Calculated properties

hydroxylated (-111) surface of monoclinic ZrO2 with 4.5 bridging OH groups per nm², F atom (bonded to Zr of the surface; one of 2 alike) of reacted XeF2 (split into Xe (with no bond to the surface) and 2 × F (on Zr)), areal coverage of 0.75 per square nanometer / HSE06 ΔSCF on r2SCAN+rVV10 geometries (remark: not checked against measurements; other products may be lower) / EB(F 1s) − EB(F 1s, F bonded to Xe in XeF2 gas) -3.06 eV
gaseous Cu(OAc)2, name: bis(acetato)copper / ωB97M-V without VV10//ωB97X-D3(BJ) (remark: not checked against measurements) / isotropic static electronic polarizability 12.8 Å³
O vacancy that has trapped two H in amorphous In–Ga–Zn oxide of composition In:Ga:Zn = 1:1:2, site-averaged / HSE06 (relaxed in HSE06) + transition-state theory with r2SCAN prefactors (remark: a learned potential made the glass; not checked against measurements; in r2SCAN it would probably ionise first at some sites) / decimal logarithm of the per-second rate of the lowest-barrier step from two metal-bonded H to one metal-bonded H plus a hydroxyl group at 100 °C, charge 0 -0.6 / decimal logarithm of the per-second rate of the lowest-barrier step from two metal-bonded H to one metal-bonded H plus a hydroxyl group at 250 °C, charge 0 3.3 / decimal logarithm of the per-second rate of the lowest-barrier step from two metal-bonded H to one metal-bonded H plus a hydroxyl group at 400 °C, charge 0 5.5
H-passivated Ge(100)-2×1 with each dimer atom bonded to one H, reaction Ge-H* + SiH3Me → Ge-SiH2Me* + H2 (SiH3Me = methylsilane), 1.28 nm² surface unit cell, gas-phase pressure of 10 Pa / transition-state theory on HSE06-D3(BJ)//r2SCAN+rVV10 (remark: r2SCAN+rVV10 missed its lab check on sticking probabilities; other bonds change too) / common logarithm of the net per-site reaction rate in s⁻¹ at 150 °C, competition from other reactions ignored -15.6 / common logarithm of the net per-site reaction rate in s⁻¹ at 250 °C, competition from other reactions ignored -12.4 / common logarithm of the net per-site reaction rate in s⁻¹ at 350 °C, competition from other reactions ignored -10.2 / common logarithm of the net per-site reaction rate in s⁻¹ at 450 °C, competition from other reactions ignored -8.6
pristine α-Al2O3(0001), surface Al atom (bonded to 5 O; 0.7 Å below the adsorbate-free surface's top heavy atom) beside reacted InMe3 (split into CH3In (on O) and 2 × CH3 (on Al)), areal coverage of 0.73 per square nanometer / PBEsol ΔSCF on r2SCAN+rVV10 geometries (remark: its lab check passed, but had no case like this; other products may be lower) / Al 2p3/2 binding energy shift relative to the substrate peak -0.13 eV
gas-phase reaction Al(CH3CH(CH2)CH3)2(CH2CHCH2) → Al(CH3CH(CH2)CH3)(CH2CHCH2)(CH3) + CH3CHCH2 / rev-vdW-DF2//PBE0-D3(BJ) (remark: not checked against measurements) / reaction enthalpy at 298 K 72.6 kJ mol⁻¹
beta-silicon nitride (space group P6_3/m, #176), point defect B_N, substitutional on Wyckoff letter c (multiplicity 2), silicon coordination number 3, mean neighbour distance 1.73 Å / r2SCAN with HSE06 band edges / zero-phonon line for hole capture in charge state -1 3.58 eV / E_rel (h⁺ capture at q = -1) 0.95 eV / mean energy of the phonons coupled to hole capture by a centre of charge -1 76 meV / HR factor S, lower limit (h⁺ capture, charge state -1) 12.5 / classical barrier for nonradiative hole capture in charge state -1 1.81 eV / emission bandwidth at 300 K for hole capture by a center of charge -1 0.67 eV
polar orthorhombic (Pca21) Hf0.5Zr0.5O2 with Y on 6.25% of the cation sites, Sc on 6.25% of the cation sites and compensating vacancies on 3.12% of the O sites, stress-free, one quasi-random Hf14Zr14Y2Sc2O62 cell, uniform polarization reversal through the tetragonal structure / r2SCAN+rVV10 (remark: this method missed its lab check; the polar phase is strongly distorted; probably an upper bound; real films switch at far lower fields) / Ec,int from the path's maximum slope, forward direction 6.4 MV/cm / Ec (intrinsic, max. path slope, backward) 4.5 MV/cm